bare Rh(111) slab, surface Rh atom (bonded to 9 Rh, and to Al of the adsorbate; level with the adsorbate-free surface's top heavy atom; one of 2 alike) beside the adsorbed product of the step AlCl3 → AlCl2* + Cl*, adsorbate coverage of 1.01 per nm² by r2SCAN on r2SCAN+rVV10 geometries (remark: the product may have lower forms) → net Bader charge of the rhodium atom in the ground state -0.48 e, q_Bader(Rh) with the core hole (hole charge included) -0.51 e